First-principles data

We ran r2SCAN+U on GaAlCrF₆ (space group C2, No. 5) and found that its elastic tensor component C11 is 67.7 GPa, its elastic tensor component C12 is 41.3 GPa, its elastic tensor component C13 is 20.0 GPa, its elastic tensor component C22 is 78.7 GPa, its elastic tensor component C23 is 19.1 GPa and its elastic tensor component C33 is 29.6 GPa.
When Zr₂Ag₂Zn₁₅ (space group R3̄m, No. 166) is calculated with r2SCAN, the ω_p is 3.77 eV, the root-mean-square Fermi velocity is 5.62 ×10⁵ m/s, the electrical resistivity times electron MFP is 20.5 ×10⁻¹⁶ Ω m², the ħω_p,min is 3.72 eV, the highest plasma frequency ω_p in any direction is 3.86 eV and the resistivity–mean free path product along the best axis is 20.4 ×10⁻¹⁶ Ω m².
We ran r2SCAN on ScMg₂Zn (space group Cmcm, No. 63) and found that its free-carrier plasma energy without interband screening is 4.18 eV, its unscreened plasma energy (minimum over polarisation directions) is 3.87 eV, its first (lowest) plasmon energy is 12.27 eV, its Q_LSP (−ε′/ε″) at 633 nm is 0.33, its fraction of incident sunlight absorbed by an opaque specimen is 38 % and its VLT (10 nm film) is 26 %.
When VFe₅Al₂ (space group I4/mmm, No. 139) is calculated with r2SCAN, the unsigned quadrupole coupling constant (QCC) of Al is 4.50 MHz and the highest NQR transition frequency for Al is 1.35 MHz.